First-principles data

crystal & symmetry & case & method & computed minimum direct band gap [eV] \\
\hline
TiPtMgO$_4$ & Imma & - & rSCAN & 0.198 \\
Ca2MgZnN2I2 & Cmm2 & on the lattice of Ca2MgCdN2I2 & HSE06@PBE & 1.492 \\
Ti$_2$HfO$_6$ & C222 & with the lattice vectors of GeTi$_2$O$_6$ & DFT (r2SCAN) & 4.637 \\
ordered W$_{0.5}$Mo$_{0.5}$O$_3$ & Pm & (001)-plane biaxial strain: -3% & PBE0@PBE & 4.116 \\
hexagonal La2O2S & P-3m1 & +2.4% biaxial strain in the (11-20) plane & DFT (PBEsol) & 2.907 \\
Al5Ga3Te4Se4 & - & sheet, -0.8% biaxial strain in its plane & DFT (PBEsol) & 1.139 \\
HfSiO$_4$ & Cmmm & with the lattice vectors of GeSiO$_4$ & GW (G₀W₀@PBE) & 3.953 \\
WMoSSe3 & P3m1 & -2% biaxial strain in the (0001) plane & GFN1-xTB (tight binding) & 1.775 \\